First-principles data

We ran r²SCAN on the (011) surface of SrTiO3 (Imma) (ending in O over Ti and, on the other side, ending in SrO2 over Ti) and found that its mean surface energy γ is 1.63 J m-2 and its half the trace of the mean surface stress tensor (tensile positive) is -0.3 N/m.
When BaCa2Mg9 (10-11) (R-3m, rhombohedral) (outermost layer Ca, subsurface Mg and, on the other side, outermost layer Mg, subsurface 2 Mg, Mg and 2 Mg) is calculated with r²SCAN, the mean surface energy γ is 0.70 J m-2 and the half the trace of the mean surface stress tensor (tensile positive) is 0.3 N/m.
We ran r²SCAN on the (001) surface of Sr2PtHfO6 (P21/c) (ending in Sr2O2 over 2 O and, on the other side, ending in 2 O over PtHf) and found that its mean surface energy γ is 1.45 J m-2, its E_SS − E_V (filled surface states) is 0.81 eV, its bulk CBM minus lowest unoccupied surface-state energy is 1.05 eV and its half the trace of the mean surface stress tensor (tensile positive) is 1.3 N/m.
We ran r²SCAN on a (100)-oriented surface of Ag3AsS4 (silver tetrathioarsenate) (P-43n, cubic) (outermost layer a half layer of Ag, subsurface 2 S) and found that its mean surface energy γ is 0.24 J m-2 and its half the trace of the mean surface stress tensor (tensile positive) is 1.2 N/m.
When the (110) surface of BaGa2Si2O8 (C2/c) (ending in O over Si) is calculated with r²SCAN, the mean surface energy γ is 1.02 J m-2, the E_SS − E_V (filled surface states) is 0.88 eV and the half the trace of the mean surface stress tensor (tensile positive) is -0.3 N/m.
When Hf2NiRuSb2 (001) (I-42d, tetragonal) (outermost layer Ru (out of NiRu), subsurface Hf2Sb2 and, on the other side, outermost layer Ni (out of NiRu), subsurface Hf2Sb2) is calculated with r²SCAN, the mean surface energy γ is 1.90 J m-2 and the half the trace of the mean surface stress tensor (tensile positive) is 1.2 N/m.
When Sc4Rh2Pd (01-12) (R-3m, rhombohedral) (outermost layer 2 Sc, subsurface 2 Rh and, on the other side, outermost layer Pd, subsurface 2 Sc) is calculated with r²SCAN, the mean surface energy γ is 1.42 J m-2 and the half the trace of the mean surface stress tensor (tensile positive) is 2.5 N/m.
When Zr5Ga3 (0001) (P63/mcm, hexagonal) (outermost layer Zr3Ga3, subsurface 2 Zr and, on the other side, outermost layer 2 Zr, subsurface Zr3Ga3) is calculated with r²SCAN, the mean surface energy γ is 1.72 J m-2 and the half the trace of the mean surface stress tensor (tensile positive) is 0.6 N/m.
When a (101)-oriented surface of AgAlTe2 (silver aluminium telluride) (I-42d, tetragonal) (outermost layer Te, subsurface Al and, on the other side, outermost layer Ag, subsurface Te) is calculated with r²SCAN+rVV10, the mean surface energy γ is 0.45 J m-2 and the half the trace of the mean surface stress tensor (tensile positive) is 0.1 N/m.
We ran r²SCAN+rVV10 on a (110)-oriented surface of InOF-1 (C16H8In2O10) (outermost layer 2 O, subsurface C2H4 and, on the other side, outermost layer In, subsurface 2 O) and found that its mean surface energy γ is 0.49 J m-2 and its half the trace of the mean surface stress tensor (tensile positive) is 0.4 N/m.
When ZnCr2Se4 (100) (Fd-3m, cubic) (outermost layer a half layer of Zn, subsurface 2 Se) is calculated with r²SCAN, the mean surface energy γ is 0.68 J m-2, the E_SS − E_V (filled surface states) is 0.61 eV and the half the trace of the mean surface stress tensor (tensile positive) is 0.0 N/m.
We ran r²SCAN on Mg5Pd6Si (021) (Cmmm, orthorhombic) (outermost layer Mg, subsurface Pd and Mg and, on the other side, outermost layer Pd, subsurface Mg) and found that its mean surface energy γ is 1.31 J m-2 and its half the trace of the mean surface stress tensor (tensile positive) is 1.4 N/m.
We ran r²SCAN on C15b Laves phase CaMgNi4 (111) (outermost layer Ca, subsurface 3 Ni and, on the other side, outermost layer Ni, subsurface Mg) and found that its mean surface energy γ is 1.52 J m-2 and its half the trace of the mean surface stress tensor (tensile positive) is 2.6 N/m.
We ran r²SCAN on the (101) surface of EuRu2Ge2 (I4/mmm) (ending in Eu over Ru and, on the other side, ending in Ru over Ge) and found that its mean surface energy γ is 1.88 J m-2 and its half the trace of the mean surface stress tensor (tensile positive) is 0.9 N/m.
When HgGa4Sb4Te (0001) (R3m, rhombohedral) (outermost layer a half layer of Hg, subsurface Sb and, on the other side, outermost layer a half layer of Hg, subsurface Te) is calculated with r²SCAN+rVV10, the mean surface energy γ is 0.58 J m-2 and the half the trace of the mean surface stress tensor (tensile positive) is 0.9 N/m.
When the (010) surface of Sr2In3Bi3 (Pmmm) (ending in In3Bi over Sr2Bi2 and, on the other side, ending in Sr2Bi2 over In3Bi) is calculated with r²SCAN+rVV10, the mean surface energy γ is 0.58 J m-2 and the half the trace of the mean surface stress tensor (tensile positive) is 1.0 N/m.
We ran r²SCAN on Sr11In7 (100) (Fm-3m, cubic) (outermost layer a half layer of Sr, subsurface 4 Sr and 4 In and, on the other side, outermost layer a half layer of Sr, subsurface Sr6In4) and found that its mean surface energy γ is 0.58 J m-2 and its half the trace of the mean surface stress tensor (tensile positive) is 0.3 N/m.
When LiAuSb (111) (F-43m, cubic) (outermost layer Au, subsurface Sb and, on the other side, outermost layer Li, subsurface Sb) is calculated with r²SCAN, the mean surface energy γ is 0.38 J m-2 and the half the trace of the mean surface stress tensor (tensile positive) is -1.4 N/m.
We ran r²SCAN on a (100)-oriented surface of purple plague (AuAl2) (Fm-3m, cubic) (outermost layer 2 Al, subsurface Au and, on the other side, outermost layer Au, subsurface 2 Al) and found that its mean surface energy γ is 1.64 J m-2 and its half the trace of the mean surface stress tensor (tensile positive) is 0.2 N/m.
We ran r²SCAN on the (11-20) surface of LaMgPd (P-62m) (ending in 2 Mg over 3 Pd and, on the other side, ending in Mg over 2 La) and found that its mean surface energy γ is 0.92 J m-2 and its half the trace of the mean surface stress tensor (tensile positive) is 0.9 N/m.
We ran r²SCAN on the (01-120) surface of CdGa4As4S (R3m) (ending in S over CdGa4As4 and, on the other side, ending in CdGa4As4 over S) and found that its mean surface energy γ is 0.67 J m-2 and its half the trace of the mean surface stress tensor (tensile positive) is 0.4 N/m.
When V2PdPt3 (010) (Pmm2, orthorhombic) (outermost layer VPt2, subsurface VPdPt and, on the other side, outermost layer VPdPt, subsurface VPt2) is calculated with r²SCAN, the mean surface energy γ is 2.61 J m-2 and the half the trace of the mean surface stress tensor (tensile positive) is 1.9 N/m.
When the (11-1) surface of BiInO3 (C2/c) (ending in O over BiO and, on the other side, ending in O over BiO2) is calculated with r²SCAN, the mean surface energy γ is 0.89 J m-2, the E_SS − E_V (filled surface states) is 0.27 eV and the half the trace of the mean surface stress tensor (tensile positive) is -0.2 N/m.
When BaSrZn (101) (I4mm, tetragonal) (outermost layer Zn, subsurface Ba and, on the other side, outermost layer Sr, subsurface Ba) is calculated with r²SCAN, the mean surface energy γ is 0.57 J m-2 and the half the trace of the mean surface stress tensor (tensile positive) is 0.1 N/m.
When Sr6In2N (100) (Fm-3m, cubic) (outermost layer Sr4N, subsurface Sr and, on the other side, outermost layer Sr, subsurface 2 In) is calculated with r²SCAN, the mean surface energy γ is 0.51 J m-2 and the half the trace of the mean surface stress tensor (tensile positive) is 0.1 N/m.
When a (010)-oriented surface of PbAl2O4 (lead aluminate) (Ama2, orthorhombic) (outermost layer Pb, subsurface 2 O and, on the other side, outermost layer 2 Al, subsurface 3 O) is calculated with r²SCAN, the mean surface energy γ is 1.15 J m-2, the E_SS − E_V (filled surface states) is 0.50 eV, the bulk CBM minus lowest unoccupied surface-state energy is 0.26 eV and the half the trace of the mean surface stress tensor (tensile positive) is 0.2 N/m.
We ran r²SCAN on CaYPt4Si4 (001) (P4mm, tetragonal) (outermost layer Ca, subsurface Pt and, on the other side, outermost layer Si, subsurface 2 Pt, Si and Y) and found that its mean surface energy γ is 1.38 J m-2 and its half the trace of the mean surface stress tensor (tensile positive) is -0.1 N/m.
When CuHg2GaTe4 (102) (I-4, tetragonal) (outermost layer CuHg2GaTe3, subsurface Te and, on the other side, outermost layer Te, subsurface CuHg2GaTe3) is calculated with r²SCAN+rVV10, the mean surface energy γ is 0.38 J m-2 and the half the trace of the mean surface stress tensor (tensile positive) is 0.3 N/m.
When Ag2GaSbTe4 (111) (Fmm2, orthorhombic) (outermost layer Ag, subsurface Te and, on the other side, outermost layer Te, subsurface Sb) is calculated with r²SCAN+rVV10, the mean surface energy γ is 0.41 J m-2 and the half the trace of the mean surface stress tensor (tensile positive) is 0.3 N/m.
We ran r²SCAN on Cr3Co (110) (Pm-3n, cubic) (outermost layer Cr, subsurface Co and, on the other side, outermost layer Cr, subsurface Cr and Co) and found that its mean surface energy γ is 2.74 J m-2 and its half the trace of the mean surface stress tensor (tensile positive) is -1.1 N/m.
We ran r²SCAN on CuInSiS4 (112) (I-4, tetragonal) (outermost layer 2 S, subsurface S and, on the other side, outermost layer S, subsurface CuInSi) and found that its mean surface energy γ is 0.53 J m-2, its E_SS − E_V (filled surface states) is 0.31 eV, its bulk CBM minus lowest unoccupied surface-state energy is 0.24 eV and its half the trace of the mean surface stress tensor (tensile positive) is 0.1 N/m.
We ran r²SCAN+rVV10 on Ba2BiSb2 (101) (Immm, orthorhombic) (outermost layer Bi, subsurface Ba and, on the other side, outermost layer Ba, subsurface 2 Sb) and found that its mean surface energy γ is 0.55 J m-2 and its half the trace of the mean surface stress tensor (tensile positive) is 0.3 N/m.